Formula & Space group & System & Theory & Electron affinity [eV] \\
\hline
GaAlN$_2$ (gallium aluminum nitride) & P3m1, No. 156 & (11-20)-oriented surface, 6.3 Å thick & vdW-DF & 3.50 \\
Pb$_2$SSe & P4/mmm, No. 123 & (110)-oriented surface, 6.0 Å thick & LDA & 3.33 \\
Be$_3$ZnS$_2$Te$_2$ & R3m, No. 160 & (11-20)-oriented surface, 7.7 Å thick & PBE & 3.33 \\
CdI2-type MgCl$_2$ & - & two-dimensional structure, 1-layer & rVV10 & 2.34 \\
beta-InGaO$_3$ & - & (100)-oriented surface, 19.1 Å thick & PBE+D3(BJ) & 5.01 \\
MgCdZn$_2$S$_4$ (magnesium cadmium zinc sulfide) & P3m1, No. 156 & (11-20)-oriented surface, 3.9 Å thick & PBEsol & 3.43 \\
MgZn4S5 & I-4 & (100) surface, 8.6 Å film & r²SCAN+rVV10 & 4.12 \\
BiSi2NbO8 & I-4m2 & (100) surface, 6.9 Å film & PBE0@PBE & 3.46 \\